Calculated properties

1. In2 Ni3 Sn1 (space group #191): DFT (r2SCAN) plasma frequency 5.02 eV, rms Fermi velocity 5.12 ×10⁵ m/s, resistivity times mean free path 11.8 ×10⁻¹⁶ Ω m², lowest plasma frequency 3.63 eV, highest plasma frequency 7.02 eV, resistivity times mean free path along best axis 7.11 ×10⁻¹⁶ Ω m²